With PBE+D3, we obtain for a neutral N vacancy (VN) (next to 3 Al and 1 In) in Al3GaIn2N6 in Cm, No. 8 (36-atom supercell) (remark: doubtful) a net spin moment of the cell of 0.240 μB and a largest spin moment on one atom of 0.016 μB.